Simulation summary

Formula & Space group & Method & Theoretical energy difference ΔE (absorption onset minus band gap) [eV] & Optical absorption edge at 10 μm⁻¹ (direct transitions only) [eV] & Direct optical absorption coefficient α at λ = 589 nm [per μm] & Ideal solar cell efficiency for a 0.5 μm thick absorber with direct absorption only [%] \\
\hline
CuGdPbSe3 & #63 & r2SCAN+rVV10 shifted to the HSE06 gap & 0.15 & 2.77 & 0.00 & 17.2 \\